Simulation summary

Formula & Space group & System & Theory & Remark & Result \\
\hline
InAl$_{3}$P$_{4}$ & P$\bar{4}$3m, no. 215 & In-site Rh (RhIn), an ordered alloy & r²SCAN with HSE06 band edges & such peaks were too low in GaN & PL peak position for radiative hole capture by the -1 charge state 1.12 eV \\
GaAl$_{7}$N$_{8}$ & Cm, no. 8 & interstitial Ar atom ($\mathrm{Ar_{i}}$), an ordered alloy & r²SCAN with HSE06 band edges & the carriers may be the host's own; a lower state may be missing; such peaks were too low in GaN & emission peak energy for radiative electron capture in charge state +1 2.75 eV \\
Aurivillius-phase SrBi$_{2}$Ta$_{2}$O$_{9}$ & Cmc2$_{1}$, no. 36 & Sr-site Ce (CeSr) & r²SCAN with HSE06 band edges & such peaks were too low in GaN; not checked against measurements & PL peak position for radiative hole capture by the +1 charge state 1.33 eV \\
1T-HfS2 & P-3m1 & interstitial Ti & r²SCAN+rVV10 with HSE06 band edges & a lower state may be missing; a charge may not be stable; such peaks were too low in GaN & emission peak energy for radiative electron capture in charge state +3 0.74 eV \\
sphalerite (ZnS) & - & S-site Si (SiS) & r²SCAN with HSE06 band edges & may be too deep; such peaks were too low in GaN & emission peak energy for radiative electron capture in charge state +1 1.87 eV \\
MgZn$_{7}$Se$_{8}$ & F$\bar{4}$3m, no. 216 & Se-site Sn (SnSe), an ordered alloy, on the 16e site with 4 Zn neighbours at a mean 2.47 Å & r²SCAN with HSE06 band edges & may be too deep; such peaks were too low in GaN & emission peak energy for radiative electron capture in charge state +1 0.85 eV \\
HfZrO$_{4}$ & Cmmm, no. 65 & Hf-site Pd (PdHf) & r²SCAN with HSE06 band edges & a charge may not be stable; such peaks were too low in GaN & emission peak energy for radiative electron capture in charge state -1 1.47 eV \\
Ga3AlP4 & P-43m & Re on Al's site, an ordered alloy & r²SCAN with HSE06 band edges & such peaks were too low in GaN & emission peak energy for radiative electron capture in charge state +1 1.63 eV \\
MgAl2O4 spinel & Fd-3m & Pb on Al's site & r²SCAN with HSE06 band edges & a charge may not be stable; such peaks were too low in GaN; this method missed its lab check on levels & PL peak position for radiative hole capture by the 0 charge state 2.55 eV \\
As$_{2}$Se$_{3}$ & C2/m, no. 12 & interstitial Co atom ($\mathrm{Co_{i}}$) & r²SCAN+rVV10 with HSE06 band edges & a lower state may be missing; a charge may not be stable; such peaks were too low in GaN; this method missed its lab check on levels & PL peak position for radiative hole capture by the 0 charge state 0.39 eV \\
orthorhombic YF$_{3}$ & Pnma, no. 62 & interstitial P atom ($\mathrm{P_{i}}$) & r²SCAN with HSE06 band edges & a lower state may be missing; an unsure finite-size correction; such peaks were too low in GaN & PL peak position for radiative hole capture by the +2 charge state 1.70 eV \\
greenockite (CdS) & - & Cd-site vanadium & r²SCAN+rVV10 with HSE06 band edges & such peaks were too low in GaN; this method missed its lab check on levels & PL peak position for radiative hole capture by the 0 charge state 1.55 eV \\
InAlP$_{2}$ & P$\bar{4}$m2, no. 115 & In-site Ru (RuIn) & r²SCAN with HSE06 band edges & such peaks were too low in GaN & emission peak energy for radiative electron capture in charge state +1 1.10 eV \\
rhombohedral LaAlO$_{3}$ & R$\bar{3}$c, no. 167 & Al-site Pb (PbAl) & r²SCAN with HSE06 band edges & such peaks were too low in GaN; this method missed its lab check on levels & PL peak position for radiative hole capture by the -1 charge state 2.37 eV \\
luzonite Ga$_{3}$AlAs$_{4}$ & - & interstitial Ni atom ($\mathrm{Ni_{i}}$), an ordered alloy & r²SCAN with HSE06 band edges & a lower state may be missing; such peaks were too low in GaN & emission peak energy for radiative electron capture in charge state +1 1.16 eV \\
MgZnO$_{2}$ & Pmc2$_{1}$, no. 26 & Zn-site Ba (BaZn), an ordered alloy & r²SCAN with HSE06 band edges + a polaron self-interaction correction & such peaks were too low in GaN & emission peak energy for radiative electron capture in charge state +1 2.43 eV \\
LiNbO3-type LiTaO$_{3}$ & - & Li-site Pd (PdLi) & r²SCAN with HSE06 band edges & a charge may not be stable; such peaks were too low in GaN & emission peak energy for radiative electron capture in charge state +2 1.74 eV \\
ferroelectric LiNbO$_{3}$ & - & Nb-site Au (AuNb) & r²SCAN with HSE06 band edges & such peaks were too low in GaN & PL peak position for radiative hole capture by the -2 charge state 1.75 eV \\
ZrSiO4 & I41/amd & Ru on Zr's site & r²SCAN with HSE06 band edges & such peaks were too low in GaN & emission peak energy for radiative electron capture in charge state 0 2.35 eV \\
rhombohedral Bi2Se3 & R-3m & vanadium (V, which isn't a vacancy) on Bi's site & r²SCAN+rVV10 with HSE06 band edges & such peaks were too low in GaN; this method missed its lab check on levels & PL peak position for radiative hole capture by the -1 charge state 0.40 eV \\